Calculated properties

With r2SCAN meta-GGA, we obtain for NaNpPd2P2 in P-3m1 an absolute local spin moment on Np including SOC of 3.38 μB.

With r2SCAN meta-GGA, we obtain for TaMnRu2 in P4/mmm an absolute local spin moment on Mn including SOC of 3.70 μB, an absolute local spin moment on Ru including SOC of 0.18 μB and a net spin magnetic moment including spin–orbit interaction of 4.00 μB per formula unit.

Calculations on hexagonal NpPt₆B₂ in P6/mmm, hexagonal with r2SCAN meta-GGA yield an absolute local spin moment on Np including SOC of 3.41 μB.

Calculations on Fe2CoPt3 in Cmmm with r2SCAN meta-GGA yield an absolute local spin moment on Fe including SOC of 3.31 μB, an absolute local spin moment on Co including SOC of 2.18 μB, an absolute local spin moment on Pt including SOC of 0.39 μB and a net spin magnetic moment including spin–orbit interaction of 9.59 μB per formula unit.

With r2SCAN+U, we obtain for monoclinic SrCaNp₂O₈ in C2/m, monoclinic an absolute local spin moment on Np including SOC of 0.93 μB.

Calculations on low-temperature CrI₃ with r2SCAN+U+rVV10 yield an absolute local spin moment on Cr including SOC of 3.20 μB and a net spin magnetic moment including spin–orbit interaction of 3.02 μB per formula unit.

Calculations on orthorhombic LiMnSnS₄ in Imma, orthorhombic with r2SCAN meta-GGA yield an absolute local spin moment on Mn including SOC of 3.68 μB.

Calculations on Ni2Cu3Au2 in C2/m with r2SCAN meta-GGA yield an absolute local spin moment on Ni including SOC of 0.47 μB.